Calculated properties

optB88-vdW//rev-vdW-DF2 gives cyclo[CH(O)CH$_{2}$CH$_{2}$CHCHCH$_{2}$CH$_{2}$CH]* → cod* + O* on Rh(111) (cod: 1,5-cyclooctadiene) (remark: the same calculation in rev-vdW-DF2 missed its lab check) an E$_{TS}$ − E$_{IS}$, with the adsorbed reactant as initial state of 0.77 eV.

RPBE//rev-vdW-DF2 gives scission of surface-bound CCHCHCHCO into surface-bound CHCHCHC and CO on Ni(111) an E$_{TS}$ − E$_{IS}$, with the adsorbed reactant as initial state of 0.42 eV.